First-principles data

bare Si0.5Ge0.5(100), with buckled dimers (p(2×2)) versus amorphous SiO2 with 4.1 OH per nm², initial uptake of B2H6 with no inhibitor, precursor pressure at the surface 10 Pa by transition-state theory on HSE06-D3(BJ)//r2SCAN+rVV10 (no better than guessing on published processes) (remark: r2SCAN+rVV10 missed its lab check on sticking probabilities; first steps on ideal surfaces, not a film's selectivity; one patch of a glass that a learned potential made; the limits are for a further step that takes 1 s or no time; the slab has a lower form; this approach missed its lab check on selectivity; uptake on bare SiGe may be too low) → lower bound of the base-10 logarithm of the relative uptake rate on bare SiGe versus SiO$_2$ at 400 °C 2.2, lower bound of the base-10 logarithm of the relative uptake rate on bare SiGe versus SiO$_2$ at 500 °C 0.3, lower bound of the base-10 logarithm of the relative uptake rate on bare SiGe versus SiO$_2$ at 600 °C -1.1, upper bound on the difference in log10 uptake rate at 400 °C (bare SiGe minus SiO$_2$) 6.3, upper bound on the difference in log10 uptake rate at 500 °C (bare SiGe minus SiO$_2$) 5.4, upper bound on the difference in log10 uptake rate at 600 °C (bare SiGe minus SiO$_2$) 4.8